{"compound": "ordered In₀.₂₅Ga₀.₅Al₀.₂₅P₀.₅As₀.₅", "space_group": "Pm", "method": "PET-OMAD-S (machine-learned potential)", "mixing enthalpy with respect to Pm Ga₃AlP₂As₂ and Pm In₃AlP₂As₂ [meV atom⁻¹]": 15.73}